DFT results

crystal  symmetry  system  functional  remark  result
LaAsO4  I41/a  Si on As's site  r2SCAN with HSE06 band edges  -  number of unpaired electrons per defect of charge +2 1; number of unpaired electrons per defect of charge +1 0.00; number of unpaired electrons per defect of charge 0 1; number of unpaired electrons per defect of charge -1 0.00
MoCdTeO₆  P4̄2₁m  N-on-O substitution (NO), 4e site (0.28, 0.78, 0.79)  DD-RSH-CAM  further charges may be stable  (−/3+) thermodynamic transition level above the valence band edge 2.10 eV; (−/3+) thermodynamic transition level below the conduction band edge 3.13 eV
NaPrTiO4  P4/nmm  (100) surface, ending in NaPrTiO4 over NaPrTiO4  DFT-r2SCAN  4f levels left out  mean of the two principal surface stresses (tension positive) 0.7 N/m
CuO  P4₂/mmc  (101) face, terminated by O over 2 Cu  DFT-r2SCAN  -  local magnetic moment of the topmost Cu atoms 0.49 Bohr magnetons
L12 Pd₃Ti  -  (111) face, terminated by Pd3Ti over Pd3Ti  DFT-r2SCAN  -  γ_surf 1.70 J m⁻²
ordered Cd₀.₈Zn₀.₂S  R3m  N-on-S substitution (NS), 3a position with (x, y, z) = (0, 0, 0.65)  r2SCAN with HSE06 band edges  -  number of unpaired electrons per defect of charge +2 1; number of unpaired electrons per defect of charge +1 0.00; number of unpaired electrons per defect of charge 0 1; number of unpaired electrons per defect of charge -1 0.00
B-Ta₂O₅  C2/c  Si-on-Ta substitution (SiTa)  r2SCAN with HSE06 band edges  -  (−/3+) thermodynamic transition level above the valence band edge 1.44 eV; (−/3+) thermodynamic transition level below the conduction band edge 3.26 eV
BaAl2(P2O7)2  P-1  interstitial H  DD-RSH-CAM  further charges may be stable  (−/+) thermodynamic transition level above the valence band edge 6.34 eV; (−/+) thermodynamic transition level below the conduction band edge 3.94 eV
full-Heusler SnZrNi₂  -  neutral Sn monovacancy (VSn), Sn-rich conditions  DFT-r2SCAN  ends as Ni on Sn's site beside a vacancy of Ni  formation enthalpy 1.51 eV
In₂Si₂O₇  C2/m  Si on the In site (SiIn)  DD-RSH-CAM  further charges may be stable  (0/+) thermodynamic transition level above the valence band edge 6.04 eV; (0/+) thermodynamic transition level below the conduction band edge 0.48 eV; (−/0) thermodynamic transition level above the valence band edge 6.12 eV; (−/0) thermodynamic transition level below the conduction band edge 0.40 eV
Cu2WS4  I-42m  -  r2SCAN+rVV10  -  calculated monolayer band gap 1.77 eV; calculated minimum direct band gap of the monolayer 2.14 eV; calculated monolayer bandgap with SOC 1.75 eV
Fe₃LaBa₂O₉  P3̄m1  (101̄1) face, terminated by a half layer of FeO₂ over Ba, from the bulk band edges  DFT-HSE06  -  electron affinity χ 4.44 eV
In3AlO6  R-3  Sn on In's site  DD-RSH-CAM  further charges may be stable  (0/+) thermodynamic transition level above the valence band edge 4.52 eV; (0/+) thermodynamic transition level below the conduction band edge 0.03 eV
Au₂PdF₈  P2₁/c  (010) face, terminated by F over Au  DFT-r2SCAN  -  filled surface-state level above E_v 0.13 eV; mean of the two principal surface stresses (tension positive) -0.1 N/m
RuNiSrO₆  C2  (001) face, terminated by a half layer of Sr over 3 O, from the bulk band edges  r2SCAN+U  -  electron affinity χ 3.21 eV
Mg2TeSe  P3m1  F on Se's site  r2SCAN+rVV10 with HSE06 band edges  -  emission FWHM at room temperature for hole capture in charge state 0 0.64 eV
hcp Al  P6₃/mmc  (101̄1) face, terminated by Al over Al  DFT-r2SCAN  -  outward relaxation of surface Al atoms relative to the slab center 0.01 Å
PbAu₂Ca₂  P4/mbm  (110) face, terminated by 2 Pb over Ca  DFT-r2SCAN  -  work function Φ 4.01 eV
NdP₅  P2₁/m  (110) face, terminated by a half layer of P over NdP, from the bulk band edges  DFT-HSE06  4f levels left out  electron affinity χ 4.31 eV
CdDyCsTe₃  Cmcm  (011) face, terminated by Cd over Te  r2SCAN+rVV10  4f levels left out  mean of the two principal surface stresses (tension positive) 0.1 N/m
SrLaGaO4  I4mm  O vacancy, site 4b at 0 0.5 0.15, in the growth that favours it most  r2SCAN with HSE06 band edges  further charges may be stable  defect formation energy at the valence band maximum (q = +2) -4.96 eV; defect formation energy at the valence band maximum (q = +1) -1.80 eV; defect formation energy at the valence band maximum (q = 0) 1.52 eV
Ag2Ga2SeS3  C2  N on S's site, site 2b at 0 0.27 0.5, in the growth that favours it most  r2SCAN with HSE06 band edges  further charges may be stable  defect formation energy at mid-gap 2.41 eV
B2 ZnAg  -  (100) face, terminated by a half layer of Zn over Ag  DFT-r2SCAN  -  mean of the two principal surface stresses (tension positive) 1.2 N/m
Ca4Te3  R-3m  -  r2SCAN+rVV10  -  energy cost of exfoliation per unit area (ΔE_exf) 85.4 meV/Å²; E_exf per atom 205 meV atom⁻¹; monolayer DOS at E_F 0.57 per eV per atom; monolayer work function 3.75 eV; layer thickness between outermost atomic planes 11.27 Å